First-principles data

rev-vdW-DF2 predicts that the reaction SiI* + H* → HI* + Si* on Mo/Si-terminated tetragonal MoSi2(110) (remark: this method missed its lab check; no saddle was found on the path) has an energy of the proposed path's top above the separately adsorbed reactants of 1.59 eV.